Calculated properties

According to hybrid DFT (HSE06), BiCs (P2$_{1}$2$_{1}$2$_{1}$) has a calculated lowest direct bandgap of 0.78 eV. According to DFT (r2SCAN), Be$_{2}$O$_{7}$N$_{2}$(100) surface (Pa-3) has a valence band maximum below the vacuum level of 7.11 eV. According to r2SCAN+rVV10, Sc$_{2}$AuBiO$_{6}$ (C2/m) has a calculated density of 7.51 g cm⁻³, a ΔE vs. competing phases of 3 meV/atom and an E$_{coh}$ per atom of 5.54 eV per atom. At the r2SCAN+rVV10 level, Cr$_{2}$Se$_{3}$S (Pm) shows a net magnetic moment μ of 0.76 Bohr magnetons per atom. According to DFT (r2SCAN), V$_{2}$SnO$_{6}$ (P321) has a calculated density of 5.62 g cm⁻³, a ΔE vs. competing phases of 118 meV/atom and an E$_{coh}$ per atom of 5.56 eV per atom. According to DFT (r2SCAN), Mn2Co4GeP (P4/mmm) has a largest local moment of 3.33 Bohr magnetons, a saturation magnetic polarisation J$_{s}$ of 1.43 T, an absolute value of the spin polarization at E$_{F}$ of 100 % and a min(E$_{non}$-FM) − E$_{FM}$ of 203 meV per magnetic atom. According to DFT (r2SCAN), double perovskite ScBa$_{2}$SbO$_{6}$ has a ΔH$_{f}$ of -2.95 eV per atom. At the r2SCAN+U level, CrInO$_{4}$ (Cmcm) shows a calculated density of 4.86 g cm⁻³ and a ΔE vs. competing phases of 73 meV/atom. At the DFT (r2SCAN) level, ZrNb3Mn8 (Cm) shows a compression modulus of 100 GPa. According to r2SCAN+rVV10, Y$_{2}$Se$_{3}$ (Immm) (non-spin-polarized) has a volume per atom of 28.9 Å3/atom. According to DFT (r2SCAN), VCeO$_{4}$ (P2$_{1}$/c) (remark: the magnetic order is undecided) has a largest local moment of 0.53 Bohr magnetons, a saturation magnetic polarisation J$_{s}$ of 0.16 T and a min(E$_{non}$-FM) − E$_{FM}$ of 1 meV per magnetic atom. According to DFT (r2SCAN), Ag$_{2}$Ca$_{2}$SiO$_{5}$ (P2$_{1}$/m) has a calculated energy gap of 1.93 eV. At the r2SCAN+rVV10 level, CrScLiAs$_{2}$ (Pnma) shows a ΔH$_{f}$ of -0.84 eV per atom. At the DFT (r2SCAN) level, KBa2SrCrTiRu2O12 (P21/m, #11) shows a largest local moment of 1.97 Bohr magnetons, a saturation magnetic polarisation J$_{s}$ of 0.00 T and a min(E$_{non}$-FM) − E$_{FM}$ of -196 meV per magnetic atom. At the r2SCAN+rVV10 level, HfCrO$_{5}$ (C2/m) shows a calculated density of 5.89 g cm⁻³, a ΔE vs. competing phases of 33 meV/atom and an E$_{coh}$ per atom of 6.12 eV per atom. At the DFT (r2SCAN) level, GaFeB (P2/c) shows a ΔH$_{f}$ of -0.14 eV per atom. At the DFT (r2SCAN) level, Nb$_{2}$CuTe$_{4}$ (Pm) shows a ΔH$_{f}$ of -0.45 eV per atom. At the DFT (r2SCAN) level, Ga$_{6}$Mn$_{2}$P (P3m1) shows a calculated density of 5.62 g cm⁻³, a ΔE vs. competing phases of 163 meV/atom, an E$_{coh}$ per atom of 3.07 eV per atom and a N(E$_{F}$) of 0.29 per eV per atom. According to DFT (r2SCAN), HfMo2Mn (P1) has a volume per atom of 17.1 Å3/atom. At the DFT (r2SCAN) level, Fe$_{3}$MoYLu (P6$_{3}$mc) shows a volume per atom of 17.0 Å3/atom. According to optB86b-vdW, Al$_{2}$GaIn$_{3}$Zn$_{6}$S$_{15}$ (P31m) has a volume per atom of 20.4 Å3/atom. According to r2SCAN+rVV10, Tl$_{3}$In$_{2}$O$_{10}$H$_{5}$(001) surface (Pm) (remark: may be polar) has a surface formation energy of 1.02 J/m2. According to DFT (r2SCAN), CrScFeYN$_{4}$ (P2$_{1}$/m) has a calculated density of 5.65 g cm⁻³, a ΔE vs. competing phases of 31 meV/atom and an E$_{coh}$ per atom of 5.70 eV per atom. According to DFT (r2SCAN), TiZnN$_{2}$ (Pmc2$_{1}$) has a compression modulus of 174 GPa.